Simulation summary

With DFT-r2SCAN, we obtain for Fe3 P4 Pt1 (Pm) a plasma frequency of 2.70 eV, a root mean square (RMS) electron velocity on the Fermi surface of 4.63 ×10⁵ m/s, a resistivity–mean free path product (ρλ) of 32.1 ×10⁻¹⁶ Ω m², a minimum plasma energy ħω_p of 2.07 eV, a ħω_p (max) of 3.16 eV and a product of resistivity and electron mean free path along the most favourable axis of 21.8 ×10⁻¹⁶ Ω m².
Calculations on Br4 Hg1 Zn1 (I4_1/a) with r2SCAN+rVV10 yield a CBM effective mass of 0.32 m_0.
With DFT-r2SCAN, we obtain for Au4 Cu5 Ni1 (P4/mmm) an abs. cross section per particle volume (small sphere in water, 400–700 nm) of 26 μm²/μm³ and an abs. cross section per particle volume (small sphere in water, 700–1350 nm) of 3.0 μm²/μm³.
With DFT-HSE06, we obtain for Cs1 Li2 Nb1 S4 (I-42m) a theoretical band-gap energy of 3.0 eV.
With DFT-r2SCAN, we obtain for Au1 Fe2 Ni6 (C2/m) an on-site magnetic moment m_Fe of 3.16 μB and an on-site magnetic moment m_Au of 0.07 μB.
With r2SCAN+rVV10, we obtain for B2 Rb2 Se7 (C2/c) a dNN(B–Se) of 2.04 Å and a dNN(Rb–Se) of 3.40 Å.
With r2SCAN+U, we obtain for Fe3 Ir1 O12 Sr4 (P4/m) a cell volume per atom of 12 Å3/atom.
With DFT-r2SCAN, we obtain for S2 Sc4 Zn1 (Cmcm) an ε2^inter(3 eV) of 7.1 and an ε2^inter(5 eV) of 6.5.